Calculated properties

r²SCAN+D3(BJ) run on MgAl2SnO6 in #164, at a pressure of 3 GPa finished: median optical transition energy = 10.84 eV
PBEsol run on Mn3GaVSe8 in R3m, +1% biaxial strain in the (0001) plane (remark: doubtful) finished: a-axis length = 7.208 Å, cell parameter along the c axis = 16.83 Å, calculated density = 6.035 g/cc, avg. NN distance rNN = 2.396 Å, shortest Mn–neighbor distance in the first coordination shell = 2.387 Å, maximum first-shell bond length around manganese = 2.872 Å
LDA run on HfSnSe2Te2 in P3m1 finished: D(E) averaged from about 0.4 eV below to about 0.4 eV above EF = 0.275 states/eV per atom
TPSS run on ordered Ba1.5Ca0.5HfS4 in #164 (remark: doubtful: it includes the strain energy of another functional's geometry) finished: formation energy from the elements = -1.85 eV/atom